Simulation summary

r2SCAN + one-dimensional multiphonon theory with HSE06 coupling gives Ir incorporated on the Hf sublattice (Ir_Hf) in monoclinic HfO2 (net spin 3 μB at charge +2 and 2 μB at charge +1, in a metastable form at charge +1) (remark: the spin is unsure; the host also self-traps holes; such values missed their lab check badly, and real capture can be far faster) a direct multiphonon-emission cross section for valence-band hole capture at 300 K, q = +1 of 1.5e-18 cm².